DFT results

PBEsol run on tetragonal Ba2ZrSnO6 (space group P4/mmm) finished: volume per atom = 14.3 Å³/atom
r2SCAN run on orthorhombic Au2GaSn2 (space group Cmc2_1), +2.4% strain along [010], no Poisson relaxation finished: mean NN distance = 2.703 angstrom, minimum first-shell coordination distance d_min of Ga = 2.643 angstrom, d_max from Ga to its first coordination shell = 2.781 angstrom